Computed values

Task: estimate the r2SCAN result for an O atom (of a hydroxyl; neighbours Ga at 1.94 Å (which has 4 O), Zn at 2.00 Å (4 O), In at 2.34 Å (5 O); H at 1.005 Å; 1.0 Å from the defect) at an O vacancy holding two H (charge +2; as one H on metal and a hydroxyl; the missing O was bonded to 2 In and 1 Zn; nearest metals In at 2.1 Å, In at 2.1 Å, Zn at 2.6 Å, Zn at 3.6 Å and Zn at 3.6 Å) in reduced-density amorphous InGaZnO4 (ρ = 5.53 g cm⁻³) (remark: such values missed their lab check; a learned potential made the glass).
Answer: ¹⁷O quadrupolar coupling constant C_Q -4.03 MHz and EFG asymmetry parameter η 0.26